Computed values

* La2NiSn4 [Amm2], (110) surface, 8.0 Å film: PBEsol density of states N(E) averaged over approximately EF ± 0.2 eV 0.745 states/eV per atom
* MnFeGe (010) [#59], 7.5-Å-thick slab: PBEsol density of states N(E) averaged over approximately EF ± 0.2 eV 0.775 states/eV per atom, spin polarization P close to the Fermi level -32.13 %, largest local spin magnetic moment μ_spin 3.120 μB